thermal atomic layer deposition of CoSi on the Co/Si-terminated CoSi(100) surface using sequential pulses of Co(iPr-DAD)2, SiHCl3 and H2, doses: 10 Pa for 2 s then 100 Pa for 10 s then 100 Pa for 10 s, with 5 s purges, iPr-dad: 1,4-diisopropyl-1,4-diazabutadiene; a mean-field microkinetic model on RPBE//rev-vdW-DF2 (worse than guessing on published processes) (remark: this model missed its lab check; growth from the precursor alone may be false; the model has no sink for the precursor's carbon, so any that stays limits growth; some by-products' volatility is assumed; no growth of CoSi; that may be false, as this functional puts deposition too far uphill); net growth per cycle (GPC) of Co at 100 °C: 0.00 atoms/nm²; net growth per cycle (GPC) of Si at 100 °C: 0.00 atoms/nm²; net growth per cycle (GPC) of Co at 200 °C: 0.00 atoms/nm²; net growth per cycle (GPC) of Si at 200 °C: 0.00 atoms/nm²; net growth per cycle (GPC) of Co at 300 °C: -0.064 atoms/nm²; net growth per cycle (GPC) of Si at 300 °C: -0.064 atoms/nm²